Calculated properties

monoclinic Bi1 Ge4 In1 Sb2 Te10 (Pm) was studied in GGA-PBEsol (remark: doubtful: it includes the strain energy of another functional's geometry), where its ΔH_mix relative to Ge₂BiSbTe₅ (Cm) and Ge₂InSbTe₅ (Cm) equals 1.311 meV per atom.